Calculated properties

When an F atom (in ClF; bonded to Cl) of reacted ClF3 (split into ClFO (with O from the slab, with no bond to the surface) and 2 × F (on Si)) on dried amorphous SiO2, with strained, exposed Si and 1.4 free OH per nm² (coverage 0.69 per nm²) is calculated with r²SCAN ΔSCF on r²SCAN+rVV10 geometries (remark: not checked against measurements; one small patch, and a learned potential made the glass; the surface is metastable, as it has a lower form; other products may be lower), the initial-state part of the F 1s shift (relative to F bonded to Cl in gaseous ClF3, the mean over its unlike such atoms) is 0.53 eV.
We ran RPBE on r²SCAN+rVV10 geometries on a short-circuited Al(111)/wurtzite Al₀.₆₇Sc₀.₃₃N(0001)/Al(111) capacitor (8 cation planes thick, ordered alloy with zigzag chains of the rarer cation, fcc Al strained to fit the film, abrupt single-domain model, with 1/3 N removed for each outermost cation at its top interface, polarized toward the top interface) (remark: the same calculation in HSE06 missed its lab check; an electrode reconstructed) and found that its Schottky barrier for electrons ΦBn (P away from the contact) is 0.75 eV, its electron SBH at the interface on the head side of the polarization vector is 0.42 eV, its EF − EV at the interface that the polarisation points away from is 2.14 eV and its hole Schottky barrier height with polarization pointing toward the interface is 2.46 eV.
We ran transition-state theory on HSE06-D3(BJ)//r²SCAN+rVV10 on the reaction [C2H3O2]* + Hf(MeCp)2Me(OMe) → Me* + [C2H3O2]Hf(MeCp)2(OMe) (Hf(MeCp)2Me(OMe) = methoxo(methyl)bis(methylcyclopentadienyl)hafnium) at a full inhibitor layer of acetic acid (bound by AcOH + NH2* → C2H3O2* + NH3; 4.3 per nm²) on non-crystalline Si₃N₄ with 4.3 surface NH₂ and 4.3 surface NH per square nanometer (1.16 nm² supercell, gas pressure 10 Pa) (remark: not checked against measurements; an unconfirmed saddle; its edge-sharing tetrahedra may be unusually reactive; one patch of a glass that a learned potential made; the slab has a lower form; with estimated vibrations) and found that its log10(k/s⁻¹) from the adsorbed state at 250 °C is -17.4.
When the gas-phase dissociative electron attachment e⁻ + Et2S → CH3CH2S⁻ + C2H5 (parent molecule: diethyl sulfide) is calculated with ωB97M-V//ωB97X-D3(BJ) (remark: not checked against measurements), the thermochemical threshold Eth(0 K) is 1.17 eV.
We ran r²SCAN ΔSCF on an O atom (of a hydroxyl; neighbours Ga at 1.86 Å (which has 4 O), Zn at 1.99 Å (4 O); H at 0.984 Å; 0.98 Å from the defect) at interstitial H (charge -1; as a hydroxyl; nearest metals Ga at 2.4 Å, Zn at 2.5 Å, Zn at 2.5 Å, Ga at 2.8 Å and In at 3.0 Å) in amorphous oxide with a metal composition of In:Ga:Zn = 1:4:1 (remark: a learned potential made the glass; it may ionize in a larger cell; metals trap two of the electrons, and in HSE06 such forms are almost never as stable as charge +1; without the cell's charged background, about 0.2 eV higher per unit of positive charge) and found that its O 1s chemical shift in binding energy, referenced to the average of all O sites in the defect-free film is 1.23 eV.
When the reaction O-H* + HfCp(NMe2)3 → O-Hf(C5H5)(NMe2)2* + HNMe2 (HfCp(NMe2)3 = (cyclopentadienyl)tris(dimethylamido)hafnium) at a full inhibitor layer of butanethiol (bound by BuSH + OH* → C4H9S* + H2O; 3.3 per nm²) on amorphous HfO₂ with 6.7×10¹⁴ OH/cm² (1.19 nm² supercell, gas pressure 10 Pa) is calculated with transition-state theory on r²SCAN+rVV10 (remark: not checked against measurements; one patch of a glass that a learned potential made; with estimated vibrations), the log10(net TOF / s⁻¹) at 150 °C, without competing reactions is -12.5, the log10(net TOF / s⁻¹) at 250 °C, without competing reactions is -10.8 and the log10(net TOF / s⁻¹) at 350 °C, without competing reactions is -9.6.
When the elementary step SiH₄(ads) + Cl(ads) → SiH₃(ads) + HCl(ads) on the Si-terminated (110) surface of Mo₃Si is calculated with harmonic transition-state theory on r²SCAN+rVV10//rev-vdW-DF2 (remark: the same calculation in rev-vdW-DF2 missed its lab check on barriers), the log10 of the forward rate constant in s⁻¹ at 200 °C, per site at unit coverages is -1.0, the log10 of the forward rate constant in s⁻¹ at 300 °C, per site at unit coverages is 1.6, the log10 of the forward rate constant in s⁻¹ at 400 °C, per site at unit coverages is 3.4 and the base-10 logarithm of the per-site reverse rate constant in s⁻¹ at 300 °C and unit coverages is 8.3.
When Ni grain-boundary diffusion in fcc Ag along the Σ5 (310)[001] symmetric tilt boundary is calculated with r2SCAN meta-GGA (remark: this method missed its lab check), the energy of Ni in the substitutional position above its ground-state configuration there is 0.26 eV, the substitutional nickel–silver vacancy pair energy relative to the most stable nickel state there is 0.77 eV and the Ni interstitial(cy) energy relative to the Ni ground-state configuration there is 0.00 eV.
We ran LDA on r²SCAN geometries on the antiphase boundary on (110) in RuAl [Pm-3m] (with a shift of 1/2[1-11], after sliding sideways from the ideal structure, under 3% compressive strain along the plane's normal, counting the work against that constant stress) (remark: the same calculation in r2SCAN missed its lab check) and found that its fault energy per unit area is 820 mJ/m².
We ran r²SCAN+rVV10 with HSE06 band edges on Ru on Cd's site in wurtzite CdSe [P63mc] and found that its q_max (stable charge states) is 2 e and its q_min (lowest stable charge state) is 0.00 e.
When the isolated neutral Na–Sb diatomic system (lowest electronic state found, relative to the separated-atom limit) is calculated with scalar-relativistic Hartree-Fock (remark: not checked against measurements), the V(r = 0.2 Å) is 10082.9 eV, the V(r = 0.25 Å) is 6210.8 eV, the V(r = 0.3 Å) is 4116.4 eV, the V(r = 0.35 Å) is 2873.9 eV, the V(r = 0.4 Å) is 2049.6 eV and the V(r = 0.45 Å) is 1478.4 eV.
When the gas-phase dissociation Mo(allyl)3⁻ → Mo(allyl)2⁻ + allyl is calculated with ωB97M-V//ωB97X-D3(BJ) (remark: not checked against measurements; a ground state's spin is unsure), the ΔE_diss(0 K) is 3.12 eV.
We ran r²SCAN+rVV10 on thiophene adsorbed on TiN(111), with a full layer of O in the places of the next N (associative (non-dissociative) adsorption at 1.08 nm⁻²) (remark: an idealized termination) and found that its Bader charge on the adsorbate (net, positive for electron loss) is 0.06 e and its ΔΦ is -0.15 eV.
We ran transition-state theory on RPBE//r²SCAN+rVV10 on the reaction SiH3Cl(g) → SiH3* + Cl* (dissociative adsorption) at two top atoms that surface each other across a trough (bare Si and bare Si) on H-terminated Si(110) except at the reaction site (periodic surface cell, 1.25 nm²) (remark: r2SCAN+rVV10 missed its lab check on barriers) and found that its log10 of the rate in s⁻¹ per unoccupied site for gas-phase reactant at 1 Torr crossing the barrier at 400 °C is -3.3, its log10 of the rate in s⁻¹ per unoccupied site for gas-phase reactant at 1 Torr crossing the barrier at 600 °C is -1.8, its log10 of the rate in s⁻¹ per unoccupied site for gas-phase reactant at 1 Torr crossing the barrier at 800 °C is -0.9 and its log10 of the rate in s⁻¹ per unoccupied site for gas-phase reactant at 1 Torr crossing the barrier at 1000 °C is -0.2.
We ran r²SCAN-D4//ωB97X-D3(BJ) on the gas-phase ligand exchange Ir(C2H4)2Cp + AlH3 → IrH(C2H4)2 + AlH2Cp (remark: not checked against measurements) and found that its 298 K reaction enthalpy is 86.3 kJ/mol.
When the reaction O-H* + Ru(tmm)(CO)3 → O-Ru(CO)3(tmm·H)* (Ru(tmm)(CO)3 = tricarbonyl(trimethylenemethane)ruthenium) at a full inhibitor layer of acetylacetone (enol) (bound by Hacac + OH* → C5H7O2* + H2O; 3.6 per nm²), less one molecule per cell, on amorphous Al₂O₃ with 7.2×10¹⁴ OH/cm² (simulation cell cross-section 1.11 nm²) is calculated with HSE06-D3(BJ)//r²SCAN+rVV10 (remark: not checked against measurements; one patch of a glass that a learned potential made; the slab has a lower form), the energy of the adsorbed products relative to the separated reactants is 0.51 eV.
We ran scalar-relativistic r²SCAN on the isolated neutral H–W diatomic system (lowest-energy electronic solution found) and found that its energy separation of the two lowest-lying electronic configurations found at an internuclear distance of 1.2 Å is 0.83 eV and its energy separation of the two lowest-lying electronic configurations found at an internuclear distance of 1.3 Å is 0.93 eV.
When Ti2AlC MAX phase [P63/mmc] is calculated with RPBE (remark: not checked against measurements), the Fermi surface area (both spin channels included) is 17.7 Å⁻², the Fermi velocity averaged over the Fermi surface is 4.86 ×10⁵ m/s and the Fermi-level DOS per atom is 0.330 states/(eV atom).
We ran r²SCAN+rVV10 on the tetragonal polymorph of HfO₂ (P42/nmc) with 3.12% of its cation sites taken by Sc and 3.12% by Ta (zero external stress, random alloy modelled by one Hf₃₀ScTaO₆₄ SQS) (remark: the cell is held, and may deform if free) and found that its effective polar-mode frequency is 140 cm⁻¹.
We ran ωB97M-V//ωB97X-D3(BJ) on the gas-phase dissociation W(vinyl)Cl5⁻ → WCl5⁻ + C2H3 (remark: not checked against measurements; far from the other functionals) and found that its ΔE_diss(0 K) is 1.74 eV.
When Al on Zn's site next to N on O's site in wurtzite ZnO [P63mc] (charge 0, Cs symmetry, local vibrational mode: the highest of 9, shared by the defect's Al and N) is calculated with r2SCAN meta-GGA, the KE(defect N)/KE(mode) is 0.72, the KE(defect Al)/KE(mode) is 0.26 and the vibration angle of the defect's N atom with respect to the c-axis is 72 °.
We ran r2SCAN meta-GGA on P21/c HfO₂ co-doped with 3.12% Gd on the cation sublattice and 1.56% F on the anion sublattice (zero external stress, random alloy modelled by one Hf₃₁GdO₆₃F SQS) and found that its mean static relative permittivity at constant strain is 17.6, its smallest principal component of the clamped static dielectric tensor is 14.6, its middle eigenvalue of the static dielectric tensor at fixed strain is 18.3 and its maximum principal static dielectric constant, strain-clamped is 19.9.
We ran optB88-vdW//rev-vdW-DF2 on SiI adsorbed on Si/Ti-terminated C54-TiSi2(131) (axes a < b < c) (remark: the same calculation in rev-vdW-DF2 missed its lab check; the surface itself rearranges; some starts fell apart, so it may be short-lived) and found that its formation energy w.r.t. SiH₄(g) + HI(g) + H₂(g) is -1.70 eV.
We ran rev-vdW-DF2//r²SCAN+rVV10 on the reaction Al* + 3 F* + 3 CH3OH(g) → Al vacancy + Al(OCH3)3(g) + 3 HF(g) at a top Al atom (originally bonded to 4 F and 2 O) on a-AlOF (on a reconstructed surface, cell area 1.39 nm²) (remark: r2SCAN+rVV10 missed its lab check on which materials etch; one site of one small amorphous model) and found that its net reaction energy per atom removed is 6.15 eV.